compound & symmetry & theory & remark & structural energy difference relative to the P4/mmm form [meV atom⁻¹] \\
\hline
ordered Al$_{0.5}$In$_{0.5}$ & No. 221 & PBEsol & doubtful: it includes the strain energy of another functional's geometry & 37.08 \\
Ag1 In1 & No. 166 & r2SCAN+rVV10 & doubtful: it includes the strain energy of another functional's geometry & 4.33 \\